First-principles data

Within PBEsol, HfLiGa(112̄0) surface [P6̄m2, no. 187] (11.0 Å film) (remark: doubtful: it includes the strain energy of another functional's geometry) is found to have a specific surface energy of 1.61 J m⁻².
The (001) surface of titanium nitride (TiN) (10.6 Å film) was studied in RPBE (remark: doubtful: it includes the strain energy of another functional's geometry), where its specific surface energy equals 0.97 J m⁻².